Simulation summary

zircon-type HfSiO4, Cu incorporated on the Hf sublattice (CuHf), charge -2, spin 1/2, about C2v symmetry, nucleus: O with 1 Si at 1.61 Å, 1 Cu at 2.11 Å and 1 Hf at 2.17 Å, 2.11 Å from the atom with the most spin, mean of 2 alike | DD-PBE0 on HSE06 geometries | isotropic ¹⁷O hyperfine coupling a: -32.8 MHz | axial ¹⁷O hyperfine coupling b (A∥ = a + 2b): -5.12 MHz | net spin on the atom (in its Voronoi cell): 0.026 electrons
a-InGaZnO (In:Ga:Zn = 2:3:1), Zn atom (bonded to 3 O at 1.83 to 1.94 Å), defect-free, melt-quenched sample 6 | HSE06 on r²SCAN geometries (remark: such values missed their lab check; a learned potential made the glass) | quadrupole coupling C_Q of ⁶⁷Zn: 57.9 MHz
MgO in Fm-3m, Na on Mg's site, charge -1 | r²SCAN | Bader charge of O (mean over 6 atoms 2.2 Å from the defect's centre): -1.66 e | Bader charge of Mg (mean over 9 atoms 2.9 Å from the defect's centre): 1.67 e | Bader charge of Mg (mean over 2 atoms 4.2 Å from the defect's centre): 1.67 e
CuAl2 in No. 140, Nb incorporated on the Cu sublattice (NbCu) | r²SCAN (remark: not checked against measurements) | solution energy (against bulk Nb and bulk Cu): 1.87 eV
otherwise H-covered InN(000-1), reaction C2H5* → C2H5(g) (desorption of a radical) at a surface N atom, H on three top atoms in four, a neighbouring N bears H, 1.30 nm² cell | RPBE//r²SCAN+rVV10 (remark: not checked against measurements) | desorption energy: 2.96 eV
O vacancy with added F near the Al2O3/GaN(0001) interface, Ga-face (0001) GaN/a-Al2O3 interface 1, 1.1 Å into the Al2O3 | HSE06 (remark: one site in one model; includes a wider rearrangement of the stack; a lower structure may be missing; not checked against measurements) | passivation reaction energy (negative if exothermic) exchanging atoms with F2 molecules (Fermi level at mid-gap of GaN): -4.67 eV | passivation reaction energy (negative if exothermic) from HF, releasing 1/2 H2 (Fermi level at mid-gap of GaN): -1.77 eV
wurtzite AlN, pair made of Mg incorporated on the Al sublattice and a missing Al atom (MgAl–VAl), spin magnetic moments of 1 and 2 μB in charge states +1 and 0, respectively, metastable in charge state 0 | r²SCAN (remark: one charge is never the lowest (negative U); the same atoms are lower as another defect; the spin is unsure; may be a broken-symmetry spin state; one charge would lose its carrier to a band; this method missed its lab check) | transition level above valence band (+1/0): -0.06 eV | transition level below conduction band (+1/0): 4.97 eV
the gas-phase protolysis Pt(MeCp)(CH3)3 + HBr → Pt(MeCp)(CH3)2Br + CH4 | ωB97M-V//ωB97X-D3(BJ) | Eckart tunneling factor at the highest transition state (100 °C): 1.7 | Eckart tunneling factor at the highest transition state (200 °C): 1.4 | Eckart tunneling factor at the highest transition state (300 °C): 1.2 | Eckart tunneling factor at the highest transition state (400 °C): 1.2
wurtzite GaN, pair made of Mn incorporated on the Ga sublattice and Sn incorporated on the Ga sublattice (MnGa–SnGa), charge 0, spin 5/2, about C1 symmetry, nucleus: Ga with 4 N at 1.90 to 1.98 Å, 3.23 Å from the atom with the most spin, the higher in isotropic coupling's size of 2 such | HSE06 | quadrupole coupling eQVzz/h of ⁶⁹Ga: 16.6 MHz | field-gradient asymmetry η: 0.82 | net spin on the atom (in its Voronoi cell): 0.010 electrons | net s spin on the atom (in its PAW sphere): 0.003 electrons | net p spin on the atom (in its PAW sphere): 0.003 electrons | net d spin on the atom (in its PAW sphere): 0.003 electrons
N on O's site near the interface of amorphous Al2O3 on amorphous InGa3Zn2O8, 0.2 Å into the amorphous InGa3Zn2O8 from interface 1 | TASK (remark: one site in one model; a nearby site is lower; a lower state of another sort isn't counted; includes a wider rearrangement of the stack; the same calculation in HSE06 missed its lab check) | transition level above valence band of amorphous InGa3Zn2O8 (+3/+2): 1.37 eV
HF-mediated Sc–N bond scission in the ScN model cluster ScF2(H2O)-NHSc(OH)2(H2O) in water, with 3 extra explicit water molecules and 1 M etchant, route where the new group first attaches to the metal | LC-ωPBE-D3(BJ)/SMD//B3LYP-D4 (remark: this method missed its lab check; the metal has fewer neighbors than in many solids, so may react far more easily than its film; the metal may hold too few waters; ωB97M-V's barriers on metals are below measured ones; forms with a further bridge, which can be much lower, were left out) | Gibbs energy barrier at 25 °C (largest rise from the reactants or any minimum reached first): 49.9 kJ/mol | log10 of the Eyring rate per bond in s⁻¹ (25 °C, 1 mol/L of etchant): 4.0
amorphous Ga-Zn-O with Ga:Zn = 1:2, O atom (bonded to 1 Ga and 3 Zn; 2.58 Å from the defect) at an O vacancy with one H 3.9 Å away (charge -1; as H on metal; the missing O was bonded to 4 Zn; the metals nearest to the vacant site are Zn at 1.6 Å, Zn at 1.8 Å, Zn at 1.9 Å, Zn at 2.1 Å and Zn at 2.9 Å) | LAK on r²SCAN geometries (remark: such values missed their lab check; a learned potential made the glass; it may ionize in a larger cell; metals trap two of the electrons, and in HSE06 such forms are almost never as stable as charge +1) | quadrupole coupling C_Q of ¹⁷O: -3.20 MHz